- am-HfO₂ with a surface F concentration of 6.7 at./nm², C atom (bonded to 3 H and C; 0.5 Å above the adsorbate-free surface's top heavy atom) of intact adsorbed AlEt3, adsorption density 0.84 nm⁻²: HSE06 ΔSCF on r2SCAN+rVV10 geometries (remark: its lab check passed, but had no case like this; one small patch, and a learned potential made the glass; the surface is metastable, as it has a lower form) core-level C 1s binding energy (from the vacuum level of the adsorbate-free surface, calibrated to one measured line) 289.40 eV
- silanol-terminated SiO₂ (α-cristobalite, (101) face) with 4.9 single ≡Si–OH sites per nm², C atom (in a molecule with no bond to the surface; bonded to 3 H and C; one of 3 alike) of intact adsorbed tBuOH, adsorption density 0.61 nm⁻²: HSE06 ΔSCF on r2SCAN+rVV10 geometries (remark: its lab check passed, but had no case like this) core-level C 1s binding energy (from the vacuum level of the adsorbate-free surface, calibrated to one measured line) 290.64 eV
- pristine α-Al₂O₃(11̄02), C atom (in C5H7O2; bonded to 3 H and C; one of 2 alike) of reacted acetylacetone (enol) (split into C5H7O2 (on Al) and H (on O)), adsorption density 0.82 nm⁻²: r2SCAN ΔSCF on r2SCAN+rVV10 geometries (remark: other products may be lower) core-level C 1s binding energy (from the vacuum level of the adsorbate-free surface, calibrated to one measured line) 290.42 eV